Simulation summary

ordered Sc0.25In0.25Ga0.5N in Pm, no. 6 by PBEsol (remark: doubtful) → bulk modulus 158 GPa
monoclinic HfO2, (001) slab, 5.3 Å thin film by r²SCAN (remark: doubtful: a label or description may not fit the structure that was computed) → valence band maximum below the vacuum level 7.43 eV
ordered InAs0.6Sb0.4 in I-4m2, no. 119, (100) slab, 6.7 Å thin film by LDA → valence band maximum below the vacuum level 4.73 eV
InGa2AlO6 in R3, Mg substituting for Al, 1 in 4 by PBEsol+D3 (remark: doubtful: it includes the strain energy of another functional's geometry) → substitution energy E_sub 3.00 eV